## hydroxylated (-111) face of monoclinic-phase HfO2 bearing 2.3 terminal and 2.3 bridging OH groups per square nanometer, surface Hf atom (bonded to 6 O and H, and to C of the adsorbate; 1.6 Å below the adsorbate-free surface's top heavy atom) beside intact adsorbed ZnEt2, at a coverage of 0.76/nm²
HSE06 ΔSCF on r2SCAN+rVV10 geometries results
remark: its lab check passed, but had no case like this; its calibration, in a metal, may not carry over; less sure for a transition metal in a compound
Hf 4f7/2 core-level binding energy (CLBE, from the surface's pre-adsorption vacuum level, aligned to one measured peak): 21.41 eV

## amorphous SiO2 with 4.1 OH per nm², Hf atom (bonded to 4 Cl, and to 2 O of the surface) of intact adsorbed HfCl4, coverage 0.69 per nm²
HSE06 ΔSCF on r2SCAN+rVV10 geometries results
remark: its lab check passed, but had no case like this; one small patch, and a learned potential made the glass; the surface is metastable, as it has a lower form; its calibration, in a metal, may not carry over; less sure for a transition metal in a compound
Hf 4f7/2 core-level binding energy (CLBE, from the surface's pre-adsorption vacuum level, aligned to one measured peak): 23.00 eV